Calculated properties

Crystal, Symmetry, Case, measured, Functional, Remark, Result
Fe₂CoPt₇Ni₄, No. 99, -, -, EAM (force field), -, bulk modulus 217 GPa
Cs4Pb4I9Br3, Pm, -, -, DFT-HSE06, -, calculated band gap 3.3 eV
antifluorite dimagnesium carbide, -, -, -, HSE12s, -, calculated band gap 1.4 eV
VCo₄Al₅, No. 123, "(101) surface, 8.3 Å slab", -, DFT-PBEsol, -, density of states within about 0.2 eV of the Fermi level 0.753 states/eV per atom; spin polarisation near the Fermi level -21.96 %; largest spin moment on one atom 1.393 μB
MnIrCoAl, No. 216, "(110) surface, 4.1 Å slab", -, PBEsol+SOC, -, surface energy 2.5 J/m2
potassium hexafluorogermanate (K₂GeF₆), No. 164, "neutral Oᵢ center, 27-atom supercell", -, HSE06@PBE, -, calculated widest gap near the Fermi level 6.513 eV; calculated gap between filled and empty levels 6.513 eV
Ba₂TaAs₃, No. 63, -, -, DFT-PBEsol, -, density of states within about 0.4 eV of the Fermi level 0.266 states/eV per atom
MgPd₂As, No. 62, "(001) surface, 11.2 Å slab", -, DFT-PBEsol, -, density of states within about 0.2 eV of the Fermi level 0.451 states/eV per atom
Ca₃W₂N₆, -, "thin film exposing the (101) face, approximately 8 Å thick, indexed in the unit cell of the ordered structure", -, optB88-vdW, -, ionization potential 4.6 eV
Hg₂Zn₃S₅, No. 44, "(100) surface, 3.9 Å slab", -, DFT-PBEsol, -, ionization potential 5.9 eV
Hf₂AlC MAX phase, -, -, -, DFT-r2SCAN, -, formation energy -0.8 eV/atom
1T-niobium disulfide, No. 164, "Ta_Nb center, 1/9 substitution", -, r²SCAN+D3(BJ), -, lattice constant a 3.372 Å; lattice constant c 5.880 Å; mean distance from the doped site to its 6 nearest neighbours 2.447 Å; change in volume per atom 0.197 %
cubic perovskite SrFeO3, Pm-3m, -, "ordered moment = 2.7 μB (cubic perovskite, for Fe, spiral order, near-stoichiometric oxygen)", DFT-HSE06, -, elastic constant C44 116.5 GPa; largest spin moment on one atom 3.638 μB; Poisson's ratio (Hill average) 0.243; longitudinal speed of sound in a polycrystal 7.372 km/s; transverse speed of sound in a polycrystal 4.293 km/s; elastic Debye temperature 632.2 K
Rb2LiRhH6, P-3m1, "(11-20) surface, 5.9 Å film", -, TM, -, ionization potential 4.0 eV
CrIr2Rh, Ama2, -, -, DFT (LDA), -, density of states within about 0.2 eV of the Fermi level 0.944 states/eV per atom; spin polarisation near the Fermi level 12.53 %; largest spin moment on one atom 0.323 μB
Mn₂SbVO₆, No. 14, "(010) surface, 5.4 Å slab", -, MACE-MPA-0 (machine-learned potential), not the ground state, surface energy 0.7 J/m2